Computed values

| Compound | Space group | Theory | E_f [eV atom⁻¹] |
|---|---|---|---|
| Cd2Zn2STe3 | Amm2 | r2SCAN+SOC | -0.59 |